DFT results

r2SCAN run on GaAlN2 in C2/m finished: average distance from the Ga site to its 5 nearest neighbors = 2.069 Å